Computed values

1. Si2CN4 (space group Aea2), S replacing N, on the 8b site with 1 C neighbours at a mean 1.21 Å, with chemical potentials relative to the elements of 0 eV for S and 0 eV for N: r2SCAN with HSE06 band edges (remark: the host itself is unstable; the chemical potentials are unsure; not converged with the cell's size; not checked against measurements) formation energy with Fermi level at valence band top (charge +1) -0.15 eV, formation energy with Fermi level at valence band top (charge 0) 2.48 eV, formation energy with Fermi level at valence band top (charge -1) 6.19 eV, formation energy with Fermi level in mid gap 2.48 eV
2. C-doped puckered GeS monolayer, C on the S sublattice, free-standing: dielectric-dependent range-separated hybrid r2SCAN most stable charge with Fermi level in mid gap 0.00 e, highest stable charge 1 e, lowest stable charge -2 e
3. the gas-phase dissociation HfF(NMe2)2⁺ → HfF(NMe2) + NMe2⁺: ωB97M-V//ωB97X-D3(BJ) (remark: not checked against measurements; a ground state's spin is unsure; the ion is taken intact, though it has a lower isomer) dissociation energy at 0 K 6.58 eV
4. wurtzite BeO, Mg replacing Be, neutral, 1e20 defects/cm³, averaged over directions: r2SCAN + T-matrix and Boltzmann transport (remark: this method missed its lab check) lattice thermal conductivity at 300 K (free paths limited by boundaries to 20 nm) 45.5 W/(m K), lattice thermal conductivity at 300 K (free paths limited by boundaries to 100 nm) 100 W/(m K), lattice thermal conductivity at 300 K (free paths limited by boundaries to 1000 nm) 161 W/(m K)
5. the gas-phase dissociative electron attachment e⁻ + MoO2(NH2)2 → MoO(NH2)2 + O⁻: CCSD(T)//ωB97X-D3(BJ) (remark: not checked against measurements; some of this molecule's thresholds have a large triples correction; a ground state's spin is unsure) thermochemical threshold energy at 0 K 5.33 eV
6. oxygen vacancy with 2 incorporated hydrogen atoms near the interface of amorphous HfO2 on amorphous InGaZn4O7, 1.8 Å into the amorphous InGaZn4O7 from interface 1: r2SCAN (remark: one site in one model; not checked against measurements) binding energy (positive if bound) relative to 2 free H atoms (charge 0 before and after) 4.61 eV
7. calcium- and titanium-codoped wurtzite AlN, with 16.7% and 16.7% of cation sites occupied, respectively, stress-free, one quasi-random Al32Ca8Ti8N48 cell, uniform polarization reversal through the layered hexagonal structure: LDA (remark: not checked against measurements) switching barrier 120.6 meV per formula unit, energy of the reversed state relative to the start, with the dopants left in place -5.8 meV per formula unit, spontaneous polarization (half the charge switched along c) 119.0 μC/cm²
8. amorphous phase of In-Ga-Zn-O with 3:2:1 cation stoichiometry, O atom (bonded to 4 In; 2.77 Å from the defect) at interstitial H (charge +1; as a hydroxyl; nearest metals Ga at 2.4 Å, In at 2.6 Å, In at 2.9 Å, In at 2.9 Å and In at 3.1 Å): r2SCAN (remark: not checked against measurements; a learned potential made the glass; includes a lasting rearrangement of the glass; without the cell's charged background, about 0.2 eV higher per unit of positive charge; with the core hole its sign may differ) initial-state O 1s binding-energy shift (relative to its element's mean in the defect-free film) -0.48 eV, initial-state O 1s binding-energy shift (relative to the same atom without the defect) -0.02 eV
9. amorphous In-Ga-Zn oxide (In:Ga:Zn = 2:1:3), O atom (neighbours Zn at 1.98 Å (which has 3 O), In at 2.09 Å (5 O), In at 2.16 Å (6 O), In at 2.23 Å (4 O); 2.53 Å from the defect) at an O vacancy holding one H (charge 0; as H on metal; the missing O was bonded to 2 In and 2 Zn; nearest metals Zn at 1.9 Å, In at 2.0 Å, Zn at 2.0 Å, In at 2.5 Å and In at 3.5 Å): LAK on r2SCAN geometries (remark: a learned potential made the glass; it may ionize in a larger cell; this form is never the stable one in HSE06) net s spin on the atom (in its PAW sphere) 0.005 electrons, net p spin on the atom (in its PAW sphere) 0.044 electrons
10. gas-phase reaction BHI2 → BHI + I: a collision-limit estimate on ωB97M(2)//PBE0-D3(BJ) (remark: not checked against measurements) log10 of an upper bound on the high-pressure rate constant in s⁻¹ (200 °C) -21.6, log10 of an upper bound on the high-pressure rate constant in s⁻¹ (300 °C) -14.9, log10 of an upper bound on the high-pressure rate constant in s⁻¹ (400 °C) -10.2
11. monoclinic ZrO2 (space group P21/c), Rh on Zr's site, net spin 1 μB at charge -2 and 0 μB at charge -3: HISS (remark: one charge is never the lowest (negative U); such values missed their lab check) vertical emission energy if radiative (electron capture at charge -2) 0.34 eV, vertical photoionization energy (electron release from charge -3) 2.27 eV
12. (101)-oriented α-cristobalite SiO2 with a single-silanol surface concentration of 4.9 × 10¹⁴ cm⁻², C atom (in a molecule with no bond to the surface; bonded to O and 2 C; one of 2 alike) of intact adsorbed acetylacetone (enol), coverage 0.61 per nm²: r2SCAN ΔSCF on r2SCAN+rVV10 geometries (remark: its lab check passed, but had no case like this) core-level C 1s binding energy (from the vacuum level of the adsorbate-free surface, calibrated to one measured line) 293.19 eV
13. Ga2Ni3Y (space group P6/mmm), r2SCAN structure: LAK + Boltzmann transport with a constant mean free path (remark: not checked against measurements) transverse orbital magnetoresistance Δρ/ρ (averaged over three axes, with field times mean free path at 100 T nm) 3.0 %, transverse orbital magnetoresistance Δρ/ρ (averaged over three axes, with field times mean free path at 1000 T nm) 86 %, longitudinal orbital magnetoresistance Δρ/ρ (averaged over three axes, with field times mean free path at 100 T nm) 1.5 %, longitudinal orbital magnetoresistance Δρ/ρ (averaged over three axes, with field times mean free path at 1000 T nm) 31 %
14. TaN (space group P-62m), O interstitial migration, on the way O takes a site of N and pushes that atom out, in the fastest direction, along [001], under 1 bar of O2, as if the solution stayed dilute and no compound formed: RPBE + harmonic transition-state theory on rescaled r2SCAN geometries and vibrations (remark: not checked against measurements; a lower path may have been missed; beyond the dilute limit, so only a formal value) log10 of the permeability in atoms/(m s) (100 °C) -19.8, log10 of the permeability in atoms/(m s) (400 °C) -2.8, log10 of the permeability in atoms/(m s) (800 °C) 5.1
15. NH2/OH/NH-terminated amorphous Si2N2O (1.7, 3.4 and 3.4 groups/nm², respectively), reaction O-H* + PCl3 → O-PCl2* + HCl, 1.18 nm² cell: optB88-vdW//r2SCAN+rVV10 (remark: not checked against measurements; its edge-sharing tetrahedra may be unusually reactive; one patch of a glass that a learned potential made; the slab has a lower form) reaction energy (from the separated reactants to the separated products) -0.41 eV, reaction energy (from the separated reactants to the separated products, with the surface annealed) -0.52 eV
16. transition state in the aqueous cleavage of the Sn-O bond of Sn(OH)3-OSn(OH)2CH3 (a cluster model of a tin-oxo resist) by acid hydrolysis with H3O⁺, 3 further explicit waters, etchant at 1 mol/L, hydrolysis; at this point: Sn-O breaks: B3LYP-D4/C-PCM Sn-O distance (bond to the leaving group) 3.103 Å, magnitude of the imaginary frequency 90 cm-1
17. BN (space group F-43m), vacancy of B next to a vacancy of N, in its lowest form at each charge: HSE06 (remark: it may have changed its form; not checked against measurements) transition level above the valence band top at -2% biaxial strain in the (001) plane in the most favourable orientation (-1/-2) 2.919 eV
18. interstitial O in amorphous In-Ga-Zn oxide (In:Ga:Zn = 4:1:1), charge -1, with O bonded to In at 2.14 Å, In at 2.17 Å, In at 2.18 Å, In at 2.62 Å: r2SCAN (remark: a learned potential made the glass) Bader charge of that O -1.03 e
19. a single Co adatom on Co(0001) under 3% of biaxial compression: transition-state theory on r2SCAN+rVV10 with RPBE's prefactor (remark: not checked against measurements; only a scale, as the barrier is under 3 kT) rate per path of hopping in the easiest direction (25 °C) 3.9e+11 s⁻¹, rate per path of hopping in the easiest direction (100 °C) 5.6e+11 s⁻¹, rate per path of hopping in the easiest direction (250 °C) 8.6e+11 s⁻¹, rate per path of hopping in the easiest direction (400 °C) 1.1e+12 s⁻¹
20. gas-phase dissociative electron attachment e⁻ + CoCp(CO) → Co(CO) + Cp⁻: PBE0-D3(BJ)//ωB97X-D3(BJ) (remark: not checked against measurements) thermochemical threshold energy at 0 K 2.11 eV
21. CCHCHCC* dissociation into CCHCHC* and C* on Ir(211): harmonic transition-state theory on r2SCAN+rVV10//rev-vdW-DF2 (remark: the same calculation in rev-vdW-DF2 missed its lab check on barriers; the barrier may be too low, as DFT didn't follow the whole path) log10 of the forward rate constant in s⁻¹ (200 °C) -0.3, log10 of the forward rate constant in s⁻¹ (300 °C) 2.1, log10 of the forward rate constant in s⁻¹ (400 °C) 3.8, log10 of the backward rate constant in s⁻¹ (300 °C, per site at unit coverages) 0.6
22. low-density a-InGaZnO4 (ρ = 5.24 g/cm³), 11 non-hydroxyl O atoms (those within 4 Å of the defect) at interstitial H (charge -1; as a hydroxyl; nearest metals Ga at 2.4 Å, Zn at 2.8 Å, In at 2.9 Å, Ga at 3.0 Å and Ga at 3.2 Å): r2SCAN (remark: not checked against measurements; a learned potential made the glass; it may ionize in a larger cell; metals trap two of the electrons, and in HSE06 such forms are almost never as stable as charge +1; includes a lasting rearrangement of the glass; without the cell's charged background, about 0.2 eV higher per unit of positive charge) mean initial-state O 1s binding-energy shift (relative to the same atoms without the defect) -0.09 eV
23. ZrCp(NMe2)3 adsorbed on bare monoclinic HfO2(-111), coverage 0.76 per nm², intact: r2SCAN+rVV10 net Bader charge on the adsorbate 0.08 e, vacuum level shift on adsorption -0.71 eV
24. dissociative attachment process e + AlFCl → Cl⁻ + AlF in the gas phase: B2GP-PLYP-D3(BJ)//ωB97X-D3(BJ) (remark: not checked against measurements) thermochemical threshold energy at 0 K -0.62 eV
25. clean Si(001)-2×1, band of the bend of SiH bonded to C and two Cl (2 modes per cell) at the reacting site after the step SiH2Cl2(g) → SiHCl2* + H* (at the two atoms of one dimer (bare Si and bare C)), 2.4 nm² cell: r2SCAN+rVV10 (remark: the product may have lower forms) harmonic wavenumber of the band's lowest mode 793 cm-1, harmonic wavenumber of the band's highest mode 826 cm-1, harmonic wavenumber (as seen by a field normal to the surface) 826 cm-1, harmonic wavenumber (as seen by a field parallel to the surface) 798 cm-1
26. corundum (Al2O3), Al vacancy adjacent to C replacing Al, charge +2, spin 2, about C1 symmetry, nucleus: O with 3 Al at 1.87 to 1.94 Å, 5.07 Å from the atom with the most spin, mean of 2 alike: r2SCAN on HSE06 geometries (remark: the ground state is unsure) quadrupole coupling eQVzz/h of ¹⁷O -11.2 MHz, net spin on the atom (in its Voronoi cell) 0.686 electrons
27. interstitial fluorine at the coincidence interface joining Si-terminated CoSi2(111) and N-terminated WC-type TaN(0001), one solute atom per 0.86 nm², matched at 7:12 surface cells, rotated by 10.9°, TaN strained by -2.2% and -2.2%: r2SCAN (remark: not checked against measurements; an idealized interface, with no sites tried inside the TaN; a lower structure may exist; the clean interface may be only metastable) segregation energy from an interstitial site in bulk CoSi2 (negative if bound) (most stable site) -3.02 eV
28. Al/Sc-terminated Al3Sc(111) with O in a subsurface interstitial position, the most weakly bound atom of an adsorbed layer of 10.3 O atoms/nm² (9 per cell), with the others left on the surface, most stable site up to 2.15 Å deep: rev-vdW-DF2 (remark: this method missed its lab check on pure metals; the layer reconstructs the surface, and other reconstructions may be lower) energy relative to O on the surface -0.27 eV
29. HCl on Ru(0001) with 7.9 preadsorbed Cl atoms per nm², 1.02 nm² cell: optB88-vdW//rev-vdW-DF2 (remark: the same calculation in rev-vdW-DF2 missed its lab check on clean surfaces; an adsorbed state may be short-lived; it binds differently on the clean surface) change in adsorption energy from the clean surface (positive if weaker) 0.16 eV
30. the reaction PH3* → PH2* + H* on Ni/Si-terminated NiSi(010) (axes b < a < c): harmonic transition-state theory on rev-vdW-DF2 (remark: this method missed its lab check on barriers) log10 of the forward rate constant in s⁻¹ (200 °C) 8.0, log10 of the forward rate constant in s⁻¹ (300 °C) 8.7, log10 of the forward rate constant in s⁻¹ (400 °C) 9.2, log10 of the backward rate constant in s⁻¹ (300 °C, per site at unit coverages) 3.2, log10 of the reaction probability per collision from the gas (300 °C) 0.0
31. process H2O + Ge(OH)(GeH3)(SiH3)2 → GeH4 + Ge(OH)2(SiH3)2 in the aqueous phase, undissociated molecules at 1 mol/L in pure water, no explicit solvent: ωB97M-V/C-PCM//B3LYP-D4 (remark: checked against only a few measurements) Gibbs energy of reaction at 25 °C -11.4 kJ/mol
32. loss of one Cl atom from adsorbed SiClN(CH3)2 to the surface, forming SiN(CH3)2* and Cl*, on Si-terminated MoSi2(112) in the tetragonal phase: optB88-vdW//rev-vdW-DF2 (remark: not checked against measurements) reaction energy (each species adsorbed separately) -0.08 eV